First-principles data

r2SCAN predicts that SnZn2PtRh4 in P4/mmm has a reflectance (450 nm) of 57 %, a reflectance (550 nm) of 60 %, a reflectance (633 nm) of 62 % and a reflectance (650 nm) of 63 %.
r2SCAN predicts that YbAuAl in Pnma has a reflectance (450 nm) of 57 %, a reflectance (550 nm) of 56 %, a reflectance (633 nm) of 58 % and a reflectance (650 nm) of 58 %.
r2SCAN predicts that Zn16CuZr2 in R3m has a reflectance (450 nm) of 51 %, a reflectance (550 nm) of 51 %, a reflectance (633 nm) of 55 % and a reflectance (650 nm) of 55 %.
r2SCAN predicts that Mn2Cr in P-3m1 has a reflectance (450 nm) of 38 %, a reflectance (550 nm) of 28 %, a reflectance (633 nm) of 28 % and a reflectance (650 nm) of 32 %.